First-principles data

An atomically thin sheet of TaMoS4 [Cm] (1 layer thick) was studied in MACE-MPA-0 (machine-learned potential) (remark: doubtful: it includes the strain energy of another functional's geometry), where its formation energy equals -0.95 eV per atom.
Within PET-OMat-S+D3(BJ) (machine-learned potential), GaAsP2 [Cm] is found to have a shear modulus (Hill average) of 40.54 GPa, a Young's modulus (Hill average) of 97.68 GPa and a Poisson's ratio (Hill average) of 0.205.
Within GGA-PBE, HfSiO [P4/nmm] is found to have a volume of 13.1 Å³ per atom.
Within GGA-PBEsol, the (10-10) face of LiAgF2 [R-3m] (thickness t = 5.1 Å) is found to have a calculated band gap of 1.26 eV.